- MoTa(1 0 0) [Cmmm], 9.7 Å thick film: DFT-PBE surface energy 3.24 J/m²
- epsilon-Cu3Sb(1 0 0), 6.4 Å thick film: DFT-PBE surface energy 0.68 J/m²